First-principles data

1. GeTe2 (I-4), Al substituting for Ge, 1 in 10: PBEsol substitution energy -0.8 eV